Calculated properties

## EuRuIn5 (P4/mmm)
r2SCAN meta-GGA results
maximum atomic magnetic moment μ<sub>max</sub>: 6.80 Bohr magnetons
spontaneous magnetization: 0.00 T
absolute DOS spin polarization at E<sub>F</sub>: 0.00 %
magnetic energy difference ΔE = E<sub>other</sub> − E<sub>FM</sub> (lowest-energy other order): -22 meV per magnetic atom

## Nd<sub>2</sub>O<sub>2</sub>(O<sub>2</sub>) (C2/m)
r2SCAN meta-GGA results
formation energy from the elements: -3.09 eV atom⁻¹

## Ba<sub>2</sub>ZnO<sub>3</sub> (C2/c)
HSE06 hybrid DFT results
minimum vertical separation between the two lowest conduction bands near the CBM (HSE06, up to 5 eV): 0.64 eV

## Hf<sub>3</sub>N (R-3c), C<sub>i</sub> center
r2SCAN meta-GGA results
interstitial carbon binding energy: 1.55 eV
ΔV<sub>rel</sub>(C_i): 3.2 Å^3
change in the cell's net magnetic moment due to a single carbon interstitial: 0.00 Bohr magnetons